InAlO2 (Pna21) by r²SCAN => density ρ 4.99 g/cc, energy relative to competing phases 202 meV atom⁻¹, cohesive energy of the solid 5.17 eV/atom
Hf3Se (Cmcm) by r2SCAN+rVV10 => density ρ 12.90 g/cc, energy relative to competing phases 52 meV atom⁻¹, cohesive energy of the solid 6.36 eV/atom, electronic density of states at the Fermi level N(EF) 0.54 per eV per atom